First-principles data

Crystal  Case  Method  Remark  Result
GaN  F–B complex (F_N–B_Ga), most favourable atomic arrangement for each defect charge  r²SCAN  not checked against measurements  lowest principal value of the elastic dipole (positive if it expands the crystal) (charge 0) -19.6 eV; middle principal value of the elastic dipole (positive if it expands the crystal) (charge 0) -19.6 eV; highest principal value of the elastic dipole (positive if it expands the crystal) (charge 0) 12.7 eV
one Sb atom on free-standing monolayer 1H-MoS2 with two neighbouring empty S columns  where it lands  r2SCAN+rVV10  this method missed its lab check  distance from the sheet's mid-plane 2.11 Å